rVV10 predicts that NbMo<sub>2</sub>WSe<sub>8</sub> in P3m1, #156 (remark: without LO-TO splitting) has a top zone-centre optical mode of 323 cm⁻¹.

HSE06 gives AlAgGeS<sub>4</sub> in I-4, #82 (+2% uniaxial strain along [001], other dimensions held) a calculated energy band gap of 3.26 eV.

PBEsol gives Sr<sub>2</sub>CN<sub>2</sub>H<sub>2</sub> in P-3m1, #164 a calculated energy band gap of 2.85 eV.

r2SCAN predicts that In<sub>4</sub>AgNi<sub>7</sub> in Imm2, #44 has a cell parameter a of 4.330 Å, a unit-cell parameter b of 10.56 Å, a lattice parameter c of 7.527 Å, a crystallographic density D<sub>x</sub> of 9.433 g cm⁻³, a mean nearest-neighbour (NN) spacing of 2.513 Å and a shortest Ni nearest-neighbour distance of 2.411 Å.

rVV10 predicts that C7H7ClO4 in P-1 (remark: doubtful) has an electron band mass of 6.72 m0.

PBEsol+DMFT gives SnNi<sub>4</sub> in R-3m, #166 (on the lattice of Cu4Sn) a highest long-lived on-site d-electron moment in the paramagnetic (PM) phase of 0.670 μ_B, a max. instantaneous d moment of 1.058 μ_B and a mass enhancement factor of 3.537.

PBEsol predicts that Y2MnNi4Sb3 in P-4m2, #115 has a lowest zone-center optical phonon frequency (negative if imaginary) of 39.09 cm⁻¹.

r2SCAN-L gives PdCo<sub>3</sub>Mn in Imm2, #44 a net magnetization of 1.49 μB per atom.